Simulation summary

| compound | space group | functional | result |
|---|---|---|---|
| SrB2Se4 | Cc | r²SCAN | electron DOS effective mass 1.9 mₑ; N_C (300 K) 6.7e+19 per cm³; energy difference between the first and second conduction bands 0.42 eV; effective mass of holes 1.6 mₑ; hole DOS mass m_dh 1.7 mₑ; valence-band effective DOS at room temperature 5.7e+19 per cm³ |
| nickel uranium selenide (NiUSe3) | Pnma, No. 62 | r²SCAN | magnetization M 0.40 μB/atom |